Computed values

| crystal | symmetry | theory | result |
|---|---|---|---|
| Ba2N2Cl | #15 | r²SCAN | mean distance from Ba to its 5 nearest neighbours 2.809 Å |
| BaSrLaHfO6 | #8 | r²SCAN | mean distance from Ba to its 5 nearest neighbours 2.742 Å; mean distance from Sr to its 5 nearest neighbours 2.579 Å |
| BaSrCdSb2 | #8 | HSE | mean distance from Ba to its 5 nearest neighbours 3.478 Å; mean distance from Sr to its 5 nearest neighbours 3.406 Å |